First-principles data

| Formula | Symmetry | Theory | Highest zone-centre vibration of the computed cell [cm⁻¹] |
|---|---|---|---|
| Ga1 Pt2 Sr2 | No. 12 | MACE-MPA-0 (machine-learned potential) | 171.7 |
| Ba1 O6 Sr1 Ti2 | No. 225 | r²SCAN | 792.0 |
| zinc blende MgS | - | GGA-PBEsol | 340.8 |
| Ag2 C1 Cs2 Si3 | No. 25 | GGA-PBEsol | 1190 |